Computed values

r2SCAN run on Al on Si's site with added H near the interface of nitrided SiO2 on 4H-SiC(11-20), 2.1 Å into the 4H-SiC from interface 1 (remark: one site in one model; a metastable level in HSE06; the passivant doesn't stay bonded at the defect; its depth differs with its charge; the same calculation in HSE06 missed its lab check) finished: transition level above valence band of 4H-SiC (-1/-2) = 1.84 eV